First-principles data

formula & system & theory & remark & result \\
\hline
amorphous In-Zn oxide (In:Zn = 1:1) & Zn atom (bonded to 4 O; 3.07 Å from the defect) at interstitial H (charge -1; as H on metal; nearest metals Zn at 1.7 Å, In at 1.8 Å, In at 3.1 Å, Zn at 3.1 Å and In at 3.3 Å) & r2SCAN & not checked against measurements; a learned potential made the glass; usually not the lowest form at this charge; includes a lasting rearrangement of the glass; without the cell's charged background, about 0.2 eV higher per unit of positive charge; with the core hole its sign may differ & initial-state Zn 1s binding-energy shift (relative to its element's mean in the defect-free film) -0.12 eV; initial-state Zn 1s binding-energy shift (relative to the same atom without the defect) 0.04 eV \\
amorphous phase of In-Ga-Zn-O with 4:2:3 cation stoichiometry & O atom (bonded to 4 In; 3.88 Å from the defect) at an O vacancy holding two H (charge +2; as one H on metal and a hydroxyl; the missing O was bonded to 4 In; nearest metals In at 2.1 Å, In at 2.3 Å, In at 2.6 Å, In at 2.6 Å and In at 3.3 Å) & r2SCAN & such values missed their lab check; a learned potential made the glass & quadrupole coupling C_Q of ¹⁷O 3.26 MHz; field-gradient asymmetry η 0.65 \\